First-principles data

[DFT (PBEsol)] Cu3Au-type Pt₃Sn, (111) plane strained biaxially by +1%, remaining dimensions unchanged: computed band gap = 0.00 eV